Calculated properties

4H-SiC, Nb replacing C, 4H polytype, C k site, charge state +1, Nb relaxed off-site, free-carrier scattering neglected, directionally averaged; HSE06 (partly with r2SCAN force constants) + T-matrix and Boltzmann transport (remark: the same calculation in r2SCAN missed its lab check on dopants that give free carriers; the defect's scattering is probably a little low; rough, as it's largely extrapolated to long waves; from a small supercell, whose images affect the defect strongly); κ_L at 300 K with 1 × 10²¹ defects/cm³ 51.8 W/m·K